DFT results

Mo3S2Se4 [P-3m1] by rVV10 (remark: without LO-TO splitting) → highest zone-center phonon frequency 365 cm⁻¹
LiLaSTe [P3m1] by mBEEF → formation energy -1.86 eV per atom
BaSrZn4 [No. 191] by HSE → density of states within about 0.2 eV of the Fermi level 0.706 states/eV per atom
chalcopyrite cadmium silicon arsenide by GGA-PBEsol (remark: without LO-TO splitting) → highest zone-center phonon frequency 380 cm⁻¹
Mg2LaAs2 [No. 164] by HSE → lowest optical phonon at the zone centre (negative if imaginary) 120.8 cm⁻¹
TiNb2Mo3 [No. 65] by r²SCAN → density 8.808 g/cm³, mean distance to the nearest neighbour 2.730 Å, lattice constant a 3.216 Å, lattice constant b 4.586 Å, lattice constant c 13.33 Å, mean distance from the Ti site to its 8 nearest neighbours 2.748 Å
MgHgSe2 [I-42d], +2% uniaxial strain along [001], other dimensions held by r²SCAN (remark: without LO-TO splitting) → highest zone-center phonon frequency 281 cm⁻¹
Au4InPd7 [P-43m] by SevenNet-0 (machine-learned potential) → highest zone-centre vibration of the computed cell 170.4 cm⁻¹